Calculated properties

| Compound | Space group | observed | Theory | Largest atomic magnetic moment [μB] | Magnetization [T] | abs((N_↑ − N_↓)/(N_↑ + N_↓)) at EF [%] | min(E_non-FM) − EFM [meV per magnetic atom] |
|---|---|---|---|---|---|---|---|
| Fe2Co | P4/nmm | Fe2Co (phase not stated): saturation magnetisation 2.43 T (298 K, saturation induction, approximate composition) | DFT-r2SCAN | 2.95 | 2.45 | 39 | 146 |